First-principles data

single interstitial Y atom in a-Si3N4, lowest-energy site per supercell, averaged over supercells; HSE06 on r2SCAN geometries (remark: not checked against measurements; a learned potential made the glass; the guest binds to a flaw of the glass in some cells; an electronic state is unsure; charge or spin leaves the guest in some cells); (1+/0) CTL above the VBM 2.92 eV
clean Si-terminated Ge(001)-(2×1), reaction Ge2H6(g) → GeH3* + GeH3* (dissociative adsorption; the two halves go to facing atoms of two dimer rows) at whichever two nearby dimer atoms give the lowest path (bare Si and bare Si), A = 2.56 nm² per surface cell; RPBE//r2SCAN+rVV10 (remark: not checked against measurements; a state with two lone dangling bonds may have a lower, spin-polarized form); E(product) − E(separated reactants) -1.26 eV
wurtzite GaN (P63mc), Au on Ga's site, in its lowest form at each charge; HSE06 hybrid DFT (remark: not checked against measurements); (0/1−) CTL above the VBM 1.57 eV; shift per unit pressure of the (0/-1) defect level measured from the valence band edge, E_T − E_V 5 meV/GPa; d(E_C − E_T)/dp, 0/-1 level 33 meV/GPa
cubic yttrium oxide, hydrogen substitutional on oxygen (H(O)), each chemical potential set to the energy per atom of the pure element; HSE06 hybrid DFT (remark: not checked against measurements); energy of defect formation with the Fermi level at the gap centre 3.86 eV; stable charge state q at midgap E_F 1 e; ΔE_f(q = +1) with the Fermi energy at the VBM 1.04 eV; ΔE_f(q = -1) with the Fermi energy at the VBM 10.88 eV